Computed values

Task: estimate the r²SCAN result for an O vacancy with added H near the interface of monoclinic HfO2(001) on amorphous SiO2 (0.8 Å into the monoclinic HfO2 from interface 2) (remark: one site in one model; the defect moves or rebonds away from this site; the passivant doesn't stay bonded at the defect; includes a wider rearrangement of the stack; not checked against measurements).
Answer: binding energy with respect to atomic H (positive = exothermic binding), q = +2 → +2 1.38 eV

Task: estimate the HSE06 result for an N vacancy with added H near the interface of Al2O3 on Al0.25Ga0.75N(0001) (1.5 Å into the Al0.25Ga0.75N from interface 1, the Ga face, (0001), of Al0.25Ga0.75N against Al2O3) (remark: one site in one model; includes a wider rearrangement of the stack; not checked against measurements).
Answer: binding energy with respect to atomic H (positive = exothermic binding), q = 0 → 0 2.66 eV

Task: estimate the HISS result for S on N's site with added H near the interface of Al2O3 on GaN(0001) (at a depth of 4.1 Å in GaN, measured from interface 1 between its Ga face (0001) and Al2O3) (remark: one site in one model; not checked against measurements).
Answer: binding energy with respect to atomic H (positive = exothermic binding), q = +1 → +1 -0.57 eV and binding energy with respect to free atomic hydrogen for a Fermi level at the GaN conduction-band edge (positive means favourable) 1.45 eV

Task: estimate the HISS result for near-interface C_O plus H in an a-HfO2/a-InGaZnO4 stack (d_int = 0.9 Å (in a-InGaZnO4, from interface #1)) (remark: one site in one model; includes a wider rearrangement of the stack; an unsure charge correction; not checked against measurements).
Answer: binding energy with respect to atomic H (positive = exothermic binding), q = +4 → +4 1.19 eV, binding energy with respect to atomic H (positive = exothermic binding), q = +3 → +3 3.52 eV and dissociation energy for release of a free H atom, E_F = E_CBM of a-InGaZnO4 2.08 eV

Task: estimate the r²SCAN result for a C vacancy with added H near the interface of nitrided SiO2 on the polar faces of 4H-SiC (d = 3.8 Å into 4H-SiC, interface 1, 4H-SiC (0001) (Si face)/nitrided SiO2) (remark: one site in one model; the passivant doesn't stay bonded at the defect; the defect moves or rebonds away from this site; not checked against measurements).
Answer: binding energy with respect to atomic H (positive = exothermic binding), q = -1 → -1 2.59 eV, binding energy with respect to atomic H (positive = exothermic binding), q = -2 → -2 1.83 eV and binding energy relative to an isolated H atom with the Fermi level at the conduction band minimum of 4H-SiC (positive = bound) 2.04 eV

Task: estimate the HSE06 result for H-decorated O vacancy near the interface of amorphous HfO2 on amorphous Al2O3 (d_int = 0.9 Å (in a-HfO2, from interface #1)) (remark: one site in one model; not checked against measurements).
Answer: binding energy with respect to atomic H (positive = exothermic binding), q = 0 → 0 2.17 eV

Task: estimate the HSE06 result for (V_N + H) near the interface of polar-oriented GaN with overlying SiO2 (at a depth of 1.3 Å in GaN, measured from interface 1 between its Ga face (0001) and SiO2) (remark: one site in one model; the defect moves or rebonds away from this site; includes a wider rearrangement of the stack; its depth differs with its charge; not checked against measurements).
Answer: binding energy with respect to atomic H (positive = exothermic binding), q = +1 → +1 1.82 eV, binding energy with respect to atomic H (positive = exothermic binding), q = 0 → 0 3.28 eV and binding energy with respect to free atomic hydrogen for a Fermi level at the GaN conduction-band edge (positive means favourable) 3.09 eV

Q: What does HSE06 give for C on O's site with added H near the interface of amorphous SiO2 on amorphous InGaZnO4 (model 2) (3.4 Å into the amorphous InGaZnO4 from interface 2) (remark: one site in one model; includes a wider rearrangement of the stack; its depth differs with its charge; not checked against measurements)?
A: The dissociation energy for release of a free H atom, E_F = E_CBM of a-InGaZnO4 is 2.80 eV.

Task: estimate the r²SCAN result for C on O's site with added H near the interface of amorphous Al2O3 on amorphous InGaZnO4 (0.1 Å into the amorphous InGaZnO4 from interface 2) (remark: one site in one model; its depth differs with its charge; not checked against measurements).
Answer: binding energy with respect to atomic H (positive = exothermic binding), q = 0 → 0 2.98 eV and binding energy with respect to atomic H (positive = exothermic binding), q = -1 → -1 4.05 eV